| formula | symmetry | system | theory | result |
|---|---|---|---|---|
| hexagonal diamond Sn | P6₃/mmc | -1% isotropic strain within the (0001) plane | WC | min. optical phonon freq. at Γ (imag. as negative) 26.55 1/cm |
| CaNi₃ZnAl | P2/m | - | DFT (PBEsol) | density of states N(E) averaged over approximately EF ± 0.2 eV 0.564 states/eV per atom |